DFT results

A neutral gallium vacancy (site 3 of 3) in Y<sub>2</sub>PdCu<sub>3</sub>Ga<sub>4</sub> [P-4m2] (30-atom cell, chemical potentials of the pure elements) was studied in r2SCAN meta-GGA, where its formation energy equals 1.8 eV. Within DFT-LDA, a neutral magnesium vacancy in Mg<sub>2</sub>Pt<sub>3</sub>Si [R-3m] (24-atom cell, chemical potentials of the pure elements) (remark: doubtful: it includes the strain energy of another functional's geometry) is found to have a formation energy of 2.5 eV.